Simulation summary

Compound	Symmetry	System	Theory	Remark	Result
4H-SiC	-	Be<sub>Si</sub>–B<sub>C</sub>, 4H polytype, charge -2, spin 1/2, on the hexagonal site of Si and the quasi-cubic site of C, about Cs symmetry, nucleus: Si with 3 C at 1.89 to 1.91 Å and 1 B at 1.91 Å, 1.91 Å from the atom with the most spin, mean of 2 alike	r²SCAN on HSE06 geometries	-	net spin on the atom (in its Voronoi cell) 0.016 electrons
HfO<sub>2</sub>	Pca2<sub>1</sub>	V<sub>O</sub>–Si<sub>Hf</sub>, charge +1, spin 1/2, on the O site with 4 Hf at a mean 2.18 Å, about C1 symmetry, nucleus: Si with 5 O at 1.74 to 1.86 Å, part of the defect, 3.77 Å from the atom with the most spin	HSE	the electron may be partly the host's own	net spin on the atom (in its Voronoi cell) 0.001 electrons; net s spin on the atom (in its PAW sphere) 0.001 electrons